Calculated properties

1. orthorhombic La8N2P4BiSb (Amm2, No. 38): MACE-MPA-0 (machine-learned potential) maximum zone-centre phonon frequency ω_max of the modelled cell 397.3 1/cm, ΔH_mix relative to La4NP2Bi (Cmcm) and La4NP2Sb (Cmcm) 0.197 meV/atom
2. ZnHg7Se4Te4 (P3m1): PET-OMAD-S+D3(BJ) (machine-learned potential) maximum zone-centre phonon frequency ω_max of the modelled cell 190.4 1/cm, ΔH_mix relative to Zn2SeTe (P3m1) and Hg2SeTe (P3m1) 7.201 meV/atom